Calculated properties

1. zinc-blende CdTe [F-43m], B interstitial defect (B(i)): HSE06 + a hydrogenic model with r²SCAN's band mass (remark: a lower state may be missing; spin-orbit coupling matters here, and is left out; this method missed its lab check) (+1/0) level relative to the valence band maximum 1.56 eV, (+1/0) level's depth below the conduction band minimum 0.01 eV
2. α-Bi2Se3, Se-site Sn (SnSe), on the 6c site with 3 Bi neighbours at a mean 2.85 Å: r²SCAN+rVV10 with HSE06 band edges (remark: spin-orbit coupling matters here, and is left out; this method missed its lab check) (+4/+3) level relative to the valence band maximum 0.49 eV, (+4/+3) level's depth below the conduction band minimum 0.32 eV, (0/-1) level relative to the valence band maximum 0.67 eV, (0/-1) level's depth below the conduction band minimum 0.14 eV
3. t-HfO2, Hf-site Y (YHf): HSE06 (remark: the host's gap may be too narrow; set by a bond between the host's own atoms, which hardly bind the guest; not checked against measurements) (+1/-1) level relative to the valence band maximum 1.47 eV, (+1/-1) level's depth below the conduction band minimum 4.87 eV
4. tetragonal rutile SnO2, Sn-site Pt (PtSn), net spin 1 μB at charge +1 and 0 μB at charge 0: HSE06 (+1/0) level relative to the valence band maximum 0.82 eV, (+1/0) level's depth below the conduction band minimum 2.04 eV
5. ordered In0.5Al0.5P [P-4m2], Al-site Ta (TaAl): HSE06 (remark: spin-orbit coupling matters here, and is left out; less sure for a partly filled d or f shell; a charge may not be stable) (0/-1) level relative to the valence band maximum 2.19 eV, (0/-1) level's depth below the conduction band minimum 0.07 eV
6. zinc-blende GaAs [F-43m], As-site N next to a H interstitial defect (N(As)–H(i)), net spin 0 μB at charge +1 and 1 μB at charge 0: HISS (remark: this method missed its lab check) (+1/0) level relative to the valence band maximum 1.19 eV, (+1/0) level's depth below the conduction band minimum 0.53 eV
7. 4H-SiC [P63mc], Ti on Si's site next to interstitial C, in its lowest form at each charge: r2SCAN (remark: not checked against measurements) (+2/0) level relative to the valence band maximum 0.70 eV, pressure derivative of the (+2/0) level position above the valence-band maximum 2 meV/GPa, pressure coefficient of the energy separation from the (+2/0) level up to the CBM 0 meV/GPa
8. tetragonal SrTiO3 [I4/mcm], Ru on Ti's site, net spin 3 μB at charge +1 and 2 μB at charge 0: DD-r²SCAN (remark: depends on the cell's size; may include a distortion of the host itself) (+1/0) level relative to the valence band maximum 2.16 eV, (+1/0) level's depth below the conduction band minimum 1.59 eV
9. galena (PbS) [Fm-3m], As interstitial defect (As(i)): DD-RSH-CAM (remark: a lower state may be missing; spin-orbit coupling matters here, and is left out; this method missed its lab check) (+1/-1) level relative to the valence band maximum 0.35 eV, (+1/-1) level's depth below the conduction band minimum 0.24 eV
10. ordered AlSb0.75As0.25 [P-43m], Al-site Pb (PbAl), an ordered alloy: G0W0 from r²SCAN + r²SCAN+rVV10 relaxation energies (remark: spin-orbit coupling matters here, and is left out; a charge may not be stable; not converged with the cell's size; not checked against measurements) (0/-1) level relative to the valence band maximum 1.41 eV
11. MgZn3Se4 [P-43m], La on Zn's site, an ordered alloy: DD-RSH-CAM + a hydrogenic model with r²SCAN's band mass (remark: less sure for a partly filled d or f shell; this method missed its lab check) (+1/0) level relative to the valence band maximum 3.34 eV, (+1/0) level's depth below the conduction band minimum 0.03 eV
12. ordered Hf0.5Zr0.5O2 [Pc], Hf-site Y next to Zr-site Y (YHf–YZr), an ordered alloy, in its lowest form at each charge: r2SCAN (remark: the pair may not be bound; its two charges lie on unlike sites or axes; not checked against measurements) (0/-2) level relative to the valence band maximum 0.06 eV, pressure derivative of the (0/-2) level position above the valence-band maximum -10 meV/GPa, pressure coefficient of the energy separation from the (0/-2) level up to the CBM 23 meV/GPa
13. zinc-blende Ge0.5Si0.5, Ge-site Cu (CuGe): DD-RSH-CAM (remark: less sure for a partly filled d or f shell; a charge may not be stable; this method missed its lab check) (+1/0) level relative to the valence band maximum 0.10 eV, (+1/0) level's depth below the conduction band minimum 0.91 eV, (0/-1) level relative to the valence band maximum 0.33 eV, (0/-1) level's depth below the conduction band minimum 0.68 eV
14. Bi3SbTe6 [R-3m], Cu interstitial defect (Cu(i)), an ordered alloy: r²SCAN+rVV10 with HSE06 band edges + a hydrogenic model with r²SCAN's band mass (remark: a lower state may be missing; spin-orbit coupling matters here, and is left out; less sure for a partly filled d or f shell; this method missed its lab check) (+1/0) level relative to the valence band maximum 0.70 eV, (+1/0) level's depth below the conduction band minimum 0.00 eV
15. zircon-type ZrSiO4, Si-site Ce (CeSi): HSE06 (remark: less sure for a partly filled d or f shell; a charge may not be stable; the carriers may be the host's own; the host's gap may be too narrow; not checked against measurements) (-1/-2) level relative to the valence band maximum 6.33 eV, (-1/-2) level's depth below the conduction band minimum 0.12 eV, (-2/-3) level relative to the valence band maximum 6.44 eV, (-2/-3) level's depth below the conduction band minimum 0.02 eV
16. Cu2O [Pn-3m], N on O's site, net spin 1 μB at charge 0 and 0 μB at charge -1: DD-r²SCAN (0/-1) level relative to the valence band maximum 0.74 eV, (0/-1) level's depth below the conduction band minimum 1.41 eV
17. ordered ZnSe0.25S0.75 [P-43m], Cl interstitial defect (Cl(i)), an ordered alloy: G0W0 from r²SCAN + r²SCAN relaxation energies (remark: a lower state may be missing; the guest may have taken a host atom's site; the host's gap may be too narrow; not converged with the cell's size; not checked against measurements) (+1/-1) level relative to the valence band maximum 1.69 eV
18. an extra W atom in amorphous Zr2Al2O7, mean over cells' lowest sites: r2SCAN (remark: not checked against measurements; a learned potential made the glass) (+6/+5) level relative to the valence band maximum 1.77 eV, (+5/+4) level relative to the valence band maximum 2.18 eV, (+4/+3) level relative to the valence band maximum 2.42 eV, (+3/+2) level relative to the valence band maximum 2.56 eV, (+2/+1) level relative to the valence band maximum 3.02 eV
19. tetragonal BaTiO3 [P4mm], Ir on Ba's site: G0W0 from r²SCAN + r²SCAN relaxation energies (remark: the perfect host is probably unstable at 0 K; spin-orbit coupling matters here, and is left out; less sure for a partly filled d or f shell; an unsure finite-size correction; a charge may not be stable; the host's gap is unsure; not converged with the cell's size; not checked against measurements) (+5/+4) level relative to the valence band maximum 0.46 eV
20. Si2CN4 [Aea2], Sn on Si's site: HSE06 (remark: the host's gap may be too narrow) (0/-2) level relative to the valence band maximum 3.73 eV, (0/-2) level's depth below the conduction band minimum 2.06 eV
21. 2H-MoSe2 [P63/mmc], Ni on Mo's site: G0W0 from r²SCAN + r²SCAN+rVV10 relaxation energies (remark: less sure for a partly filled d or f shell; a charge may not be stable; not converged with the cell's size; not checked against measurements) (-1/-2) level relative to the valence band maximum 1.20 eV
22. ordered Ga0.75Al0.25P [P-43m], C interstitial defect (C(i)), an ordered alloy: HSE06 (remark: a lower state may be missing; a charge may not be stable; this method missed its lab check) (+2/+1) level relative to the valence band maximum 0.14 eV, (+2/+1) level's depth below the conduction band minimum 2.14 eV
23. Ge4SeS3 [P-1], interstitial Pd, an ordered alloy: G0W0 from r²SCAN + r²SCAN+rVV10 relaxation energies (remark: a lower state may be missing; less sure for a partly filled d or f shell; a charge may not be stable; not converged with the cell's size; not checked against measurements) (+2/+1) level relative to the valence band maximum 0.30 eV, (+1/0) level relative to the valence band maximum 0.34 eV
24. ZnTe [F-43m], Zn-site Pb (PbZn): DD-RSH-CAM (remark: spin-orbit coupling matters here, and is left out; a charge may not be stable) (0/-1) level relative to the valence band maximum 2.69 eV, (0/-1) level's depth below the conduction band minimum 0.12 eV, (-1/-2) level relative to the valence band maximum 2.70 eV, (-1/-2) level's depth below the conduction band minimum 0.11 eV